{"formula": "SiO₂(101) (α-cristobalite, 4.9 Cl/nm²)", "case": "etch step (*O)2SiCl2 + HF(g) → (*O)SiCl2F + *OH (HF breaking the Si-O back bond; once the site has reacted with 1 HCl), 1.63 nm² cell", "xc": "RPBE//r2SCAN+rVV10", "remark": "not checked against measurements", "adsorption energy E_ads before reaction (negative = exothermic) [eV]": 0.17, "ΔE (separated reactants → product) [eV]": 0.65, "reaction energy from separated reactants to product at the most favorable site found [eV]": -0.43}
{"formula": "otherwise Cl-covered Ge(001)-2×1", "case": "reaction GeCl4(g) → GeCl3* + Cl* (dissociative adsorption) at the two atoms of one dimer (bare Ge and bare Ge), 2.56 nm² cell", "xc": "HSE06-D3(BJ)//r2SCAN+rVV10", "remark": "not checked against measurements", "E_ads before reaction (negative = bound) [eV]": -0.81, "reaction energy ΔE, separated reactants → product [eV]": -2.01}